DFT results

r²SCAN run on Mg2SbN3 (space group C2/c) finished: hole mass (harmonic mean over directions) = 0.625 m_e